CdHg2SSeTe (space group Imm2) by optB88-vdW (remark: doubtful: it includes the strain energy of another functional's geometry) → enthalpy of mixing ΔH_mix from the Imm2 end members Cd3SSeTe and Hg3SSeTe -14.74 meV atom⁻¹
Cd2HgSSeTe (space group C2) by DFT-PBEsol (remark: doubtful: it relaxed to a cell whose proportions differ from the given one's by over 8%) → enthalpy of mixing ΔH_mix from the Imm2 end members Cd3SSeTe and Hg3SSeTe -5.968 meV atom⁻¹